Formula  Symmetry  Functional  Result
C₁₀H₁₄MnN₈O₂  P1̄  HSE06 hybrid DFT  calculated minimum vertical gap between the valence and conduction bands 5.23 eV
Ag₅Sb  P6̄2m  r2SCAN meta-GGA  calculated band gap in the presence of spin-orbit coupling 0.00 eV
Au₅Cs₇O₂  Immm  HSE06 hybrid DFT  calculated minimum vertical gap between the valence and conduction bands 1.87 eV; calculated band gap in the presence of spin-orbit coupling 1.71 eV; calculated minimum vertical band gap in the presence of SOC 1.77 eV
BeFeSi  I4mm  r2SCAN meta-GGA  VB1–VB2 splitting 1.27 eV
VHfSe₄  C2/m  r2SCAN+rVV10  E_form -1.15 eV/atom
tetragonal SnPbF₄  -  r2SCAN+rVV10  VB1–VB2 splitting 0.33 eV
RhMnCsAs₂  I4̄m2  r2SCAN meta-GGA  distance between the nearest manganese and arsenic atoms 2.45 Å; distance between the nearest rhodium and arsenic atoms 2.45 Å; distance between the nearest cesium and arsenic atoms 3.69 Å
Al₃Ga₄Ag₂  P1̄  r2SCAN meta-GGA  width of the hyperbolic region 0.00 eV; absorptive part ε2 of the interband dielectric function averaged from 800 to 2500 nm 89
ZnNa₂Si₂S₆  Cc  HSE06 hybrid DFT  calculated band gap Eg 4.33 eV
SnIrCoTi  F4̄3m  r2SCAN meta-GGA  opposite-spin valence band edge below the VBM 0.39 eV; energy of the other spin channel's band edge above the conduction band minimum 0.34 eV
Ga2UCl6  P21/c  HSE06 hybrid DFT  calculated band gap Eg 3.11 eV
ordered LaGa₀.₂₅Al₀.₇₅  Pmm2  r2SCAN meta-GGA  DOS at the Fermi level 0.59 per eV per atom
C₁₀H₁₀N₁₂O₂Zn  P2₁/c  HSE06 hybrid DFT  calculated band gap Eg 4.04 eV
AuCa₂As  Fm3̄m  r2SCAN with spin–orbit coupling  spin-orbit-induced spin splitting in the valence band 0.00 meV; VB spin-splitting coefficient α 0.00 eV Å; spin-splitting energy ΔE (CB) 0.00 meV; conduction-band spin-splitting coefficient α 0.00 eV Å
LiMnBO3  P-6  r2SCAN+U  electron eff. mass (ab plane) 0.65 m₀; effective electron mass in the c direction 0.38 m₀
Zn₅Au₈Mn  I4̄  r2SCAN meta-GGA  DOS at the Fermi level 0.28 per eV per atom
AuAgMgLa  F4̄3m  r2SCAN meta-GGA  DOS at the Fermi level 0.89 per eV per atom
Y2Ni2Sb  P4/mbm  r2SCAN meta-GGA  resistivity–mean free path product along the worst axis 24.2 ×10⁻¹⁶ Ω m²
C₈H₉F₈N₄NiP  C2/c  r2SCAN+rVV10  CBM effective mass 9.80 m₀
Al₂O₃  C2/m  r2SCAN meta-GGA  distance between the nearest aluminum and oxygen atoms 1.77 Å
AlH₃  Pnnm  r2SCAN meta-GGA  per-atom electron population of the occupied Al(3p) states 1.6; occupied Al 3p band center relative to the valence band maximum -3.43 eV; per-atom electron population of the occupied H(1s) states 1.2; occupied H 1s band center relative to the valence band maximum -2.93 eV
Ir₂NiW  Pmmm  r2SCAN meta-GGA  Fermi-level DOS including spin-orbit effects 0.91 per eV per atom; cohesive energy Ec including the spin-orbit interaction 6.43 eV/atom
AgNiSc₃  Fmmm  r2SCAN meta-GGA  E_form -0.24 eV/atom
Cs2Cu2P6O18·8H2O  P-1  r2SCAN meta-GGA  distance between the nearest hydrogen and oxygen atoms 0.97 Å; distance between the nearest phosphorus and oxygen atoms 1.48 Å; distance between the nearest copper and oxygen atoms 1.95 Å; distance between the nearest cesium and oxygen atoms 3.07 Å